trilithium hexafluorogallate (R3, No. 146) | r2SCAN | bulk modulus 67 GPa
Ra3Co2O7 (P2/c, No. 13) | r2SCAN | bulk modulus 80 GPa